Simulation summary

HfZr3C2N2 (Cmmm); DFT-PBEsol (remark: doubtful: it includes the strain energy of another functional's geometry); energy of mixing ΔE$_{mix}$ (reference states: HfZr$_3$N$_4$ and HfZr$_3$C$_4$, both in space group Cmmm) -43.30 meV atom⁻¹